First-principles data

Compound & Symmetry & Case & Theory & Remark & Result \\
\hline
tetragonal Al$_2$CoCu$_3$ & #99 & - & LDA (VWN) & - & mean density of states in a window of roughly ±0.2 eV centred on E$_F$ 0.418 states/eV per atom \\
rhombohedral Al$_2$Pd$_3$Sn$_3$ & #166 & - & r2SCAN meta-GGA & - & mean density of states in a window of roughly ±0.2 eV centred on E$_F$ 0.344 states/eV per atom \\
V3WCN2 & Imm2 & on the lattice of Nb3WCN2 & r2SCAN meta-GGA & - & mean density of states in a window of roughly ±0.2 eV centred on E$_F$ 0.740 states/eV per atom \\
ThCr2Si2-type As$_2$BaPd$_2$ & - & under 3 GPa pressure & DFT-LDA & - & mean density of states in a window of roughly ±0.2 eV centred on E$_F$ 0.434 states/eV per atom \\
hexagonal In$_2$MgP$_2$ & #194 & - & WC & - & mean density of states in a window of roughly ±0.2 eV centred on E$_F$ 0.063 states/eV per atom \\
Sc2CoSnGe & C2/m & - & SG4 & - & mean density of states in a window of roughly ±0.2 eV centred on E$_F$ 0.619 states/eV per atom \\
orthorhombic Co$_2$Hf$_2$Zn & #71 & - & vdW-DF-cx & - & mean density of states in a window of roughly ±0.2 eV centred on E$_F$ 0.850 states/eV per atom \\
tetragonal Al$_3$W & #139 & - & DFT (PBEsol) & - & mean density of states in a window of roughly ±0.2 eV centred on E$_F$ 0.705 states/eV per atom; ⟨v$_F$⟩ 3.669 10⁵ m/s \\
tetragonal Cd$_4$HgSeTe$_4$ & #107 & keeping the Pb$_4$HgSeTe$_4$ lattice & HSE06 hybrid DFT & doubtful: a control may not isolate what it is meant to, or may not be quite as described & mean density of states in a window of roughly ±0.2 eV centred on E$_F$ 0.390 states/eV per atom \\
MnRh2In & P4/mmm & -1% biaxial strain in the (001) plane & LAK & - & mean density of states in a window of roughly ±0.2 eV centred on E$_F$ 0.261 states/eV per atom; ⟨v$_F$⟩ 6.522 10⁵ m/s; spin polarisation of the electronic states near the Fermi level 16.83 %; largest local spin magnetic moment μ$_{spin}$ 3.971 μB \\
rhombohedral AuNbPd$_2$ & #166 & - & rev-vdW-DF2 & - & mean density of states in a window of roughly ±0.2 eV centred on E$_F$ 0.751 states/eV per atom; ⟨v$_F$⟩ 5.170 10⁵ m/s \\
orthorhombic Ge$_3$Hf$_4$SiTi$_2$ & #38 & - & r2SCAN+D3(BJ) & - & mean density of states in a window of roughly ±0.2 eV centred on E$_F$ 0.719 states/eV per atom \\
tetragonal Ga$_4$MoTiV & #119 & - & LDA+SOC & - & mean density of states in a window of roughly ±0.2 eV centred on E$_F$ 0.634 states/eV per atom \\
orthorhombic ordered Sn$_{0.25}$Ge$_{0.75}$S & #47 & - & DFT-LDA & - & mean density of states in a window of roughly ±0.2 eV centred on E$_F$ 0.026 states/eV per atom \\
orthorhombic CrIrTe & #63 & under 4 GPa pressure & HSE06+D3(BJ) & - & mean density of states in a window of roughly ±0.2 eV centred on E$_F$ 0.249 states/eV per atom \\
ScAuSn & P63/mmc & - & r2SCAN meta-GGA & - & mean density of states in a window of roughly ±0.2 eV centred on E$_F$ 0.371 states/eV per atom; energy per atom referenced to the P$\bar{6}$2m structure 52.11 meV per atom \\